{"formula": "intermediate in the gas-phase ligand-exchange reaction TaHI4 + BH3 → TaH2I3 + BH2I", "case": "spin singlet, original and newly formed bonds coexisting", "xc": "r2SCAN-D4//ωB97X-D3(BJ)", "remark": "not checked against measurements", "ΔH(298 K) relative to separated reactants [kJ/mol]": -82.9}
{"formula": "clean Si(001)-(2×1) under −1.5% biaxial strain", "case": "reaction Bi (adatom) + Si (top layer) → Bi (top layer) + Si (adatom) (an adatom's exchange into the top layer), 2.29 nm² simulation cell", "xc": "HSE06-D3(BJ)//r2SCAN+rVV10", "remark": "not checked against measurements; its electronic state is in doubt", "energy change of the reaction [eV]": -0.19}
{"formula": "bixbyite Y2O3", "case": "pair made of an aluminum substitutional on yttrium and the hydrogen interstitial, charge +2, spin 1/2, on the Y site with 6 O at a mean 2.28 Å, about C1 symmetry, nucleus: O with 1 Al at 1.82 Å and 3 Y at 2.38 to 2.60 Å, 2.93 Å from the atom with the most spin", "xc": "HSE", "smallest-magnitude principal value of the ¹⁷O hyperfine tensor [MHz]": 1.63, "¹⁷O A-tensor eigenvalue of intermediate magnitude [MHz]": 1.85, "¹⁷O principal hyperfine coupling constant (largest in magnitude) [MHz]": -17.9, "core contribution to the ¹⁷O Fermi contact term [MHz]": 5.38}
{"formula": "amorphous In-Ga-Zn-O (In:Ga:Zn = 3:2:1)", "case": "O atom (neighbours Ga at 1.90 Å (which has 4 O), In at 2.28 Å (5 O), In at 2.34 Å (6 O), In at 2.35 Å (5 O); 2.48 Å from the defect) at an O vacancy (charge 0; the missing O was bonded to 4 In; nearest metals In at 1.7 Å, In at 2.1 Å, In at 2.1 Å, In at 2.3 Å and Ga at 3.3 Å)", "xc": "r2SCAN with half a core hole", "remark": "such values missed their lab check; a learned potential made the glass", "O K-edge XAS onset shift vs. the same atom in the defect-free structure [eV]": -0.60, "O K-edge XAS centroid shift vs. the same atom in the defect-free structure [eV]": -0.27}